Computed values

| compound | space group | method | theoretical band gap [eV] |
|---|---|---|---|
| Mg6Ge2Si | Immm | GW (G₀W₀@r2SCAN) | 0.77 |
| Ca2CdSbP | Cmc2_1 | r2SCAN+rVV10 | 0.72 |